Computed values

a (001)-oriented orthorhombic AlY3Se2 surface in Immm (film 12.7 angstroms in thickness) was studied in HSE12s, where its density of states N(E) averaged over approximately EF ± 0.2 eV equals 0.152 states/eV per atom.
The point defect Sn_Pb (8-fold site) in antiferroelectric lead zirconium oxide (sublattice concentration 1/8) was studied in DFT-LDA, where its calculated maximum bandgap in the neighbourhood of the Fermi energy equals 2.379 eV and its calculated energy gap between occupied and unoccupied states equals 2.379 eV.
monoclinic Pd7Cr3 in C2/m was studied in r2SCAN meta-GGA (remark: not the ground state), where its average volume per atom equals 14.8 Å³ per atom.
a (100)-oriented tetragonal La3GeN surface in P4/mbm (film 10.5 angstroms in thickness) was studied in r2SCAN meta-GGA, where its mean nearest-neighbor separation equals 2.588 angstrom, its slab thickness d between the centres of the outermost atoms equals 9.613 angstrom and its shortest interatomic contact equals 2.196 angstrom.
Within MACE-MPA-0 (machine-learned potential), cubic Ni16RhIr3W4 in P-43m is found to have a vt (polycrystal) of 3.217 km/s and a Debye temperature ΘD from the average sound velocity of 467.4 K.
a (010)-oriented monoclinic TiZrSiGe surface in Pm (film 16.6 angstroms in thickness) was studied in vdW-DF3-opt2, where its workfunction equals 3.98 eV.
Within rSCAN, orthorhombic IrCa2O4 in Cmmm (remark: doubtful: it includes the strain energy of another functional's geometry) is found to have a formation energy from the elements of -2.28 eV atom⁻¹.
Within r2SCAN meta-GGA, the (010) surface of BaBi2O6 in Fddd (8.1 Å film) is found to have a calculated direct band gap of 1.743 eV. In the lab, bulk BaBi2O6 (P-31m) shows an optical gap of 1.93 eV (diffuse reflectance).
Within DFT (PBEsol), the point defect Ni_Co in cubic Pt3Co in Pm-3m (sublattice concentration 1/8) is found to have a density of states N(E) averaged over approximately EF ± 0.4 eV of 1.321 states/eV per atom, a spin polarization P close to the Fermi level of -38.60 % and a largest on-site spin moment of 1.940 μB.
Within WC, the neutral point defect In_Ga (site 1 of 2) in monoclinic ordered In0.5Ga0.5N in Cc (32-atom supercell, referenced to the pure elements) (remark: doubtful: it includes the strain energy of another functional's geometry) is found to have a formation enthalpy of 1.31 eV.
Within r2SCAN+rVV10, tetragonal Ag4ScY in P4/mmm is found to have an average volume per atom of 19.6 Å³ per atom.
orthorhombic Al3Ni3Co in Imm2 was studied in r2SCAN meta-GGA, where its calculated energy band gap equals 0.00 eV.
Within HSE12s, a (010)-oriented monoclinic Ag5Au6Ge surface in C2/m (film 8.6 angstroms in thickness) (remark: doubtful: it includes the strain energy of another functional's geometry) is found to have a surface energy per unit area of 0.91 J m⁻².
Within r2SCAN+SOC, a (101)-oriented tetragonal SnAu2 surface in I4/mmm (film 6.8 angstroms in thickness) is found to have a density of states N(E) averaged over approximately EF ± 0.2 eV of 0.344 states/eV per atom.
Within HLE16, monoclinic ordered InP0.4As0.6 in C2 is found to have a hole conductivity effective mass (directional harmonic mean) of 0.104 m0.
a (001)-oriented monoclinic In2Ag2Au3 surface in C2/m (film 13.2 angstroms in thickness) was studied in DFT (PBEsol), where its workfunction equals 4.12 eV.
a (110)-oriented monoclinic In3Se4 surface in C2/m (film 11.4 angstroms in thickness) was studied in HSE03, where its calculated energy band gap equals 0.00 eV. Experiment gives In3Se4 (phase not stated) an optical gap of 0.55 eV (approximate, self-doped n-type).
The neutral point defect Zn_Mg in orthorhombic Zn2MgCa5 in Fmmm (32-atom supercell, referenced to the pure elements) was studied in PET-MAD-S 1.6 (machine-learned potential), where its formation enthalpy equals -0.32 eV.
hexagonal SnNiMg14 in P-6m2 was studied in AM05, where its density of states N(E) averaged over approximately EF ± 0.4 eV equals 0.384 states/eV per atom.
Within r2SCAN meta-GGA, tetragonal Au6LaSi2 in P4/mmm is found to have a density of states N(E) averaged over approximately EF ± 0.4 eV of 0.339 states/eV per atom.
Within HSE06 hybrid DFT, the point defect Ga_Mg in orthorhombic TlMgKSiTe4 in I222 (sublattice concentration 1/4) is found to have a calculated maximum bandgap in the neighbourhood of the Fermi energy of 1.609 eV and a calculated energy gap between occupied and unoccupied states of 0.000 eV.
a (11-20)-oriented trigonal CaKSbI6 surface in P312 (film 7.8 angstroms in thickness) was studied in HSE06 hybrid DFT, where its VBM depth below vacuum equals 6.88 eV.
Within r2SCAN meta-GGA, the point defect Se_Te (site 4 of 5) in rhombohedral Sc2Ge2Te5 in R3m (sublattice concentration 1/20) is found to have a density of states N(E) averaged over approximately EF ± 0.4 eV of 0.185 states/eV per atom.
An ultrathin sheet of monoclinic SnVS2Se2 in P2/m (1-layer-thick film) was studied in MS0, where its magnetic moment equals 0.14 μ_B/atom.